DFT results

gas-phase dissociative electron attachment e⁻ + SiCl3(OiPr) → SiCl2(OiPr) + Cl⁻; ωB97M-V//ωB97X-D3(BJ) (remark: not checked against measurements); thermodynamic threshold (T = 0 K) 1.32 eV
non-crystalline In–Ga–Zn oxide with [In]:[Ga]:[Zn] = 2:1:3, In atom (bonded to 5 O; 3.22 Å from the defect) at an O vacancy (charge 0; the missing O was bonded to 1 In, 2 Ga and 1 Zn; nearest metals Ga at 1.5 Å, In at 1.9 Å, Zn at 2.0 Å, Ga at 2.4 Å and In at 3.2 Å); LAK on r2SCAN geometries (remark: such values missed their lab check, which had only other elements; a learned potential made the glass); ¹¹⁵In NQCC (C_Q) -272 MHz
formation of MoH(SiH3O)F4 from MoOF4 and SiH4 via gas-phase addition; CCSD(T)//ωB97X-D3(BJ) (remark: not checked against measurements); enthalpy change from reactants to products at 298 K 53.5 kJ/mol
electron-impact fragmentation of SnF2Br2 gas into the cation SnF2Br⁺ and the atomic anion Br⁻; B2GP-PLYP-D3(BJ)//ωB97X-D3(BJ) (remark: not checked against measurements); thermodynamic threshold (T = 0 K) 9.06 eV